Simulation summary

MgO: MgO with 1 B and 1 N added, and 2 Mg and 1 O removed, in charge state −2, structure 35ee6f
functional: our DFT code (PBEsol)
energy from the start: -0.38 eV

Li11Ir7Pt4Ga22 in C2/m
functional: a learned potential, quasi-harmonic to first order, on a structure that the potential relaxed and DFT didn't
mean linear thermal expansion at 300 K by a learned potential: 13.6 10⁻⁶/K
mean linear thermal expansion from 300 to 1000 K by a learned potential: 14.4 10⁻⁶/K
mean Grüneisen parameter at 300 K by a learned potential: 1.92
thermal pressure coefficient at 300 K by a learned potential: 5.24 MPa/K

EuF6Nb in #2
functional: r2SCAN
remark: the magnetic order is undecided
net magnetic moment: 1.00 μB/atom

(001)-oriented BaMg2Si2 surface in #139
functional: r2SCAN
work function: 2.45 eV

IrO4Ta in #13
functional: r2SCAN
formation energy: -2.03 eV/atom

Si: silicon with 1 Al and 1 F added, in charge state +1, structure 054cb9
functional: our DFT code (PBEsol)
energy from the start: -0.49 eV

dimethylbis(dimethylamino)silane (300 °C)
functional: our DFT code (PBE-D3)
saddle energy on oxide: 0.25 eV
reaction energy on oxide: -0.68 eV
log10 of the selectivity for oxide: 6.91

InIrO8V2 in #12, N_O
functional: the study of a defect (r2SCAN, against HSE06's band edges)
defect's formation energy in mid-gap, under the growth that favours it: 2.95 eV
peak energy of the acceptor's emission: 1.05 eV
defect's classical barrier to capture: 0.86 eV

threefold-coordinated F in 4 nm HfO2 on 1 nm SiO2 with a +0.2 V dipole
functional: HSE06 trap levels in a Markov noise model with charge-sheet steps
log10 of the telegraph noise in µV: 2.45

MgNi2Pr2 in #127
functional: r2SCAN
density: 6.37 g/cm³
energy above competing phases: -11 meV/atom
states at Fermi level: 0.68 per eV per atom

B-doped diamond (C) with a dopant concentration of 10^20.4 cm⁻³, annealed at 575 °C after growth at 1700 °C and a hydrogen pressure of 10^−3 bar
functional: VASP (PBEsol with hybrid band edges)
remark: hydrogen from H2 or its compound with the anion, whichever gives it the lower chemical potential
log10 of the holes per cm³: 19.18
log10 of the solubility per cm³: 19.76
supersaturation: 0.491 eV

As in Al6Ga30N36
functional: VASP (PBE)
level above the valence edge: 0.1999 eV
barrier to hole capture: 0.000351 eV
log10 of the hole capture coefficient: -6.33 cm³/s
luminescence energy: 3.23 eV

SrV2Al20 in Fd-3m
functional: r2SCAN
formation energy: -0.17 eV/atom

Nd4Ni2PbSb3 in Amm2
functional: r2SCAN
remark: 4f moments left out
net magnetic moment: 0.00 μB/atom

surface of HO-Si-Si-Br dimer units
functional: VASP (PBE, half hole)
Si 2p shift of the right atom: 0.69 eV

ReMn2Ir3 in P4/mmm, (001) surface
functional: PET-MAD, on a structure that it relaxed and DFT didn't
adsorption energy of N by a learned potential, which relaxed the structure: -2.73 eV
adsorption energy of O by a learned potential, which relaxed the structure: -1.78 eV
adsorption energy of N less that of O by a learned potential, which relaxed the structure: -0.96 eV

(110)-oriented Ga4In3Pt3 surface in #229
functional: r2SCAN+rVV10
surface energy: 1.18 J/m2

ClIPb in #129
functional: r2SCAN+rVV10
net magnetic moment: 0.00 μB/atom

ZnCl2 in P-3m1
functional: r2SCAN+rVV10
net magnetic moment: 0.00 μB/atom

Si, doped with 10^17.1 cm⁻³ B, grown at 475 °C
functional: our DFT code (r2SCAN)
log10 of the holes per cm³: 17.08
acceptor level: 0.0274 eV
log10 of the solubility per cm³: 18.16
supersaturation: -0.186 eV

threefold vacancy beside Ti in HfO2 at Δμ(O) = −1.6 eV
functional: our DFT code (r2SCAN, Freysoldt)
remark: Fermi level 2 eV below the conduction edge
formation energy: 4.06 eV

⅔ H + ⅓ Cl on the C face of 3C-SiC(111)
functional: PBEsol
remark: counted from the hydrogen-terminated face
added surface stress: 0.0610 N/m

1.38 µm (GeSi)(Si) film with a doping density of 2 × 10^15 cm^-3
functional: VASP (mBJ)
remark: an upper limit
log10 of the tunnelling current at breakdown: -20 A/cm²

(101)-oriented CaNNi surface in #131, no spin
functional: r2SCAN
surface energy: 1.48 J/m2

DyMgNi4 in F-43m
functional: r2SCAN
remark: 4f levels left out
calculated band gap: 0.00 eV

GaSb, doped with 10^20.3 cm⁻³ Be, grown at 680 °C with anion share 0.8
functional: HSE (33% exact exchange) with PBEsol spin-orbit shift
acceptor level: 0.0107 eV

(310)-oriented body-centered tetragonal Pa surface
functional: r2SCAN
work function: 3.35 eV

AlF6LiMg in #149
functional: r2SCAN
mean surface energy of the equilibrium shape: 0.55 J/m²
share of the equilibrium shape on its main form of face: 41 %
flatness of the equilibrium shape: 2.5
elongation of the equilibrium shape: 1
sphericity of the equilibrium shape: 0.82
formation energy of a 5 nm particle: -3.641 eV per atom

(001)-oriented Al2BrCu3Se4 surface in #119
functional: r2SCAN+rVV10
semilocal ionisation energy: 4.88 eV
semilocal electron affinity: 3.72 eV

HgI2 in C2/m, no spin
functional: rev-vdW-DF2
formation energy: -0.24 eV/atom
experiment: HgI2 (coccinite, P42/nmc): formation enthalpy = -25.2 kcal/mol, or -0.364 eV/atom (red form)

C2CeNi in #38
functional: r2SCAN
formation energy: -0.34 eV/atom

Ge2Ir2K in #139
functional: r2SCAN
volume: 19.7 Å³/atom